Computed values

crystal & space group & case & method & theoretical band gap [eV] & expt. \\
\hline
InGa$_3$Sb$_4$ & P3m1 & (0001) plane strained biaxially by +1.5% & PBEsol & 0.00 & unstrained Ga0.75In0.25Sb (alloy, F-43m): band gap = 0.5 eV (polycrystal, 300 K, electrical and optical) \\